Formula, Space group, Case, Method, Electron affinity [eV]
(010)-oriented alpha-PbF2 surface, Pnma, 9.6 Å thin film, LAK, 1.6